| Compound | Space group | Case | Functional | Remark | Result | experimental value |
|---|---|---|---|---|---|---|
| Cu2HfSc | #139 | - | PET-OMat-S (machine-learned potential) | without LO-TO splitting | highest zone-center phonon frequency 219 cm⁻¹ | - |
| GeSi3C3Sn | #38 | - | BEEF-vdW | - | theoretical band gap 0.00 eV | - |
| PbSn2Ca3Te6 | #12 | - | SCAN | - | formation energy -1.05 eV per atom | - |
| Sn4Cu2Pd | #166 | - | rVV10 | - | density of states within about 0.2 eV of the Fermi level 0.377 states/eV per atom | - |
| stibnite-type bismuth sulphide | - | +0.75% biaxial strain in the (100) plane | r2SCAN+D3(BJ)-ATM | - | theoretical smallest direct gap 1.705 eV | Bi2S3 (Pnma): smallest direct gap = 1.7 eV (electrodeposited film) |
| vanadium(IV) telluride (VTe2) | #187 | +2% biaxial strain in the (0001) plane, other dimensions held | r²SCAN | - | net magnetic moment 0.33 μB per atom | - |
| Pd2Pt2Te6SeS | #8 | - | rev-vdW-DF2 | - | theoretical band gap 0.00 eV | - |
| marcasite-type iron diselenide | - | at 8 GPa | TM | - | theoretical band gap 0.66 eV | FeSe2 (Pnnm) at ambient pressure: band gap = 0.9 eV |
| FeMn3B2 | Fmm2 | -1% biaxial strain in the (001) plane | PBEsol | - | lowest optical phonon at the zone centre (negative if imaginary) 263.2 cm⁻¹ | - |
| ZrCd2O4 | #74 | - | vdW-DF3-opt2 | - | theoretical smallest direct gap 1.797 eV | - |
| SnCa2GeSe4 | #10 | -0.75% biaxial strain in the (001) plane | HSE06 | without LO-TO splitting | highest zone-center phonon frequency 222 cm⁻¹ | - |
| NaAlSe2 | R-3m | - | SCAN | - | theoretical smallest direct gap 2.642 eV | - |
| MnK2Cl4Br2 | #139 | - | r²SCAN | - | formation energy -1.64 eV per atom | - |
| Cd5S2Se2Te | #160 | - | PBEsol | - | bulk modulus 52 GPa | - |
| Cs6OPo2 | #164 | - | PBEsol | without LO-TO splitting | highest zone-center phonon frequency 212 cm⁻¹ | - |
| ordered SrSe0.25S0.75 | #221 | - | PET-OMat-S (machine-learned potential) | - | volume 28.8 Å³ per atom | - |